Calculated properties

Crystal  System  Functional  Remark  Energy of formation from Ru(s), CH$_{4}$(g) and H$_{2}$(g) [eV]
Ru(cyclo[CH2CHCHCHCHCH])(cymene) adsorbed on Ru(0001)  cymene: p-cymene  RPBE//rev-vdW-DF2  the same calculation in rev-vdW-DF2 missed its lab check  18.64